{"formula": "Y3ScO6", "sg": "R3", "case": "-1.6% uniaxial strain along [0001]", "xc": "r2SCAN", "average electron effective mass [m_e]": 0.73}
{"formula": "K2SnH5F", "sg": "I4mm", "xc": "LDA", "average electron effective mass [m_e]": 0.45}
{"formula": "ScCr2AlO6", "sg": "R3", "xc": "r2SCAN", "average electron effective mass [m_e]": 2.22}
{"formula": "alpha-Bi2SeO5", "case": "+1.8% shear deformation between [001] and [100]", "xc": "r2SCAN+D3(BJ)", "average electron effective mass [m_e]": 0.75}
{"formula": "AgBSe2", "sg": "C2/c", "xc": "HSE06", "remark": "doubtful", "average electron effective mass [m_e]": 0.43}
{"formula": "TlYbO2", "sg": "R-3m", "xc": "r2SCAN", "average electron effective mass [m_e]": 0.56}
{"formula": "LaHfSbO6", "sg": "P312", "xc": "HSE06", "average electron effective mass [m_e]": 0.51}
{"formula": "SrCaS2O8", "sg": "R-3", "xc": "HSE06", "average electron effective mass [m_e]": 0.48}
{"formula": "Y3NbO7", "sg": "Cmcm", "case": "(001) plane strained biaxially by +1.6%", "xc": "r2SCAN", "remark": "doubtful", "average electron effective mass [m_e]": 1.54}
{"formula": "La3Y2ScO9", "sg": "P3m1", "xc": "PBEsol", "remark": "doubtful", "average electron effective mass [m_e]": 2.15}
{"formula": "Al2SnO5", "sg": "Pnnm", "xc": "PBEsol", "average electron effective mass [m_e]": 0.37}
{"formula": "stolzite (lead tungstate)", "case": "+1% [001] uniaxial strain, lateral dimensions fixed", "xc": "PBEsol", "average electron effective mass [m_e]": 0.97}